Calculated properties

Formula  Symmetry  Theory  Reuss bulk modulus at 300 K by a learned potential [GPa]
tetragonal LaSi<sub>3</sub>Tc  I4mm  PET-MAD, Reuss's bound at 300 K, on a structure that the potential relaxed and DFT didn't  89.5
monoclinic I<sub>5</sub>La<sub>4</sub>Pb  C2/m  PET-MAD, Reuss's bound at 300 K, on a structure that the potential relaxed and DFT didn't  21.6
cubic Al<sub>4</sub>MoNi<sub>3</sub>  Im-3m  a learned potential, Reuss's bound at 300 K, on a structure that the potential relaxed and DFT didn't  155.7
Cs4MnZr2Cl12  R-3m  a learned potential, Reuss's bound at 300 K, on a structure that the potential relaxed and DFT didn't  11.8
hexagonal Ga<sub>3</sub>HHf<sub>5</sub>  P6<sub>3</sub>/mcm  a learned potential, Reuss's bound at 300 K, on a structure that the potential relaxed and DFT didn't  124.3
hexagonal AsAuCa  P-62m  PET-OMAD, Reuss's bound at 300 K (on a structure that the potential relaxed and DFT didn't)  87
NaAgTe  P4/nmm  a learned potential, Reuss's bound at 300 K, on a structure that the potential relaxed and DFT didn't  29.9
Ca3Au4Zn2Ga5  Immm  a learned potential, Reuss's bound at 300 K, on a structure that the potential relaxed and DFT didn't  73
β-Er<sub>2</sub>O<sub>7</sub>Si<sub>2</sub>  -  PET-OMat, Reuss's bound at 300 K (on a structure that the potential relaxed and DFT didn't)  139
monoclinic Ge<sub>2</sub>IrTh<sub>2</sub>  C2/m  PET-MAD, Reuss's bound at 300 K (on a structure that the potential relaxed and DFT didn't)  102
SrTlIn  P63mc  PET-OMAD, Reuss's bound at 300 K (on a structure that the potential relaxed and DFT didn't)  28
orthorhombic P<sub>3</sub>Pd<sub>5</sub>Sr  Cmcm  a learned potential, Reuss's bound at 300 K, on a structure that the potential relaxed and DFT didn't  132